DFT results

Hf3S5Se3Zr [Cm], neutral Zr-on-Hf antisite defect (next to 5 S and 1 Se), 24-atom cell, from the pure elements / r²SCAN+D3(BJ)-ATM (remark: doubtful: it includes the strain energy of another functional's geometry) / formation enthalpy 0.0 eV
Al2CHf4N [P-3m1], neutral C-on-N antisite defect, 32-atom cell, from the pure elements / LDA (remark: doubtful: it includes the strain energy of another functional's geometry) / formation enthalpy 2.3 eV
GeMg2O6Sn [R3], neutral native Sn interstitial, 40-atom cell, from the pure elements / PET-OMAD-S (machine-learned potential) / formation enthalpy 6.6 eV
AsAu4Bi2PSr4 [Imm2], neutral P-on-Au antisite defect (next to 2 As and 1 P), 24-atom cell, from the pure elements / SevenNet-0 (machine-learned potential) / formation enthalpy 0.7 eV
NbTi3Si4 [Pmmm], neutral Si vacancy (site 1 of 2), under +1% of biaxial strain in the (001) plane (on the ordered crystal's own axes), 32-atom cell, from the pure elements / PBEsol / formation enthalpy 2.2 eV
antifluorite Na2S [Fm-3m], neutral S vacancy, 48-atom cell, S-rich / PBE (remark: doubtful: it includes the strain energy of another functional's geometry) / formation enthalpy 4.1 eV
Al8Fe4Th [C2/m], neutral Fe-on-Al antisite defect (14-fold site), 26-atom cell, from the pure elements / r²SCAN / formation enthalpy 0.6 eV
Ge5Si3 [P-42m], neutral Si vacancy (site 1 of 2), under -1% of biaxial strain in the (001) plane, 32-atom cell, Si-rich / PBE / formation enthalpy 2.5 eV